First-principles data

Calculations on a 2D slab of monoclinic GaInSe₃ (P2₁/m) (4 layers thick) with GAM yield a me* of 0.28 m_e. Calculations on a neutral Sr interstitial in Sr2SnGe2 (P4/mbm) (30-atom cell) with PBEsol (remark: doubtful: the cell's symmetry or starting geometry may have kept it from a lower structure) yield an electronic density of states near the Fermi level (within about 0.4 eV) of 0.387 states/eV per atom.